{"formula": "BaSi/Si (110) stack", "xc": "DFT-r2SCAN", "specific interfacial energy [J/m²]": 0.77}
{"formula": "Pd5In3/β-Ga2O3 (100) stack", "xc": "DFT-r2SCAN", "specific interfacial energy [J/m²]": 1.54}
{"formula": "Pt/AlN (10-10) stack", "xc": "DFT-r2SCAN", "specific interfacial energy [J/m²]": 2.01}
{"formula": "Be5Au/AlN (000-1) stack", "xc": "DFT-r2SCAN", "specific interfacial energy [J/m²]": 1.05}
{"formula": "NbAu2/Ge (001) stack", "xc": "DFT-r2SCAN", "specific interfacial energy [J/m²]": 0.99}
{"formula": "GdSi/Si (110) stack, with interfacial B", "xc": "DFT-r2SCAN", "specific interfacial energy [J/m²]": 0.93}
{"formula": "Ni3Si on 6H-SiC(0001)", "xc": "DFT-r2SCAN", "specific interfacial energy [J/m²]": 1.58}
{"formula": "TiPt8 on InGaP2(001)", "xc": "DFT-r2SCAN", "specific interfacial energy [J/m²]": 0.07}
{"formula": "Al/InP (001) stack", "xc": "DFT-r2SCAN", "specific interfacial energy [J/m²]": 0.50}
{"formula": "ZrGe/GaAs (110) stack", "xc": "DFT-r2SCAN", "specific interfacial energy [J/m²]": 0.20}
{"formula": "Nb/InAlP2 (110) stack", "xc": "DFT-r2SCAN", "specific interfacial energy [J/m²]": -0.62}
{"formula": "Pt2Si/3C-SiC (001) stack", "xc": "DFT-r2SCAN", "specific interfacial energy [J/m²]": 1.26}